Si(111) with a full layer of H, one on each top Si atom, etch step (*Si)2SiCl2 → the surface without it + SiCl2(g) (SiCl2 leaving; once the site has reacted with 1 HCl), 1.15 nm² slab cell by transition-state theory on r²SCAN+rVV10 (remark: this method missed its lab check on barriers; the products lie above the transition state; the saddle may be that of another motion) → log10(k/s⁻¹) for barrier crossing at 25 °C -32.1, log10(k/s⁻¹) for barrier crossing at 250 °C -11.7, log10(k/s⁻¹) for barrier crossing at 600 °C -0.9